Calculated properties

With r2SCAN+rVV10, we obtain for a sheet of GeBiSbTe4 (#160) (2-layer-thick film) (remark: doubtful) an electron affinity of 4.2 eV.
With EAM (force field), we obtain for Ta2Mo3 (#69) a lowest optical phonon at the zone centre (negative if imaginary) of 63.80 cm⁻¹.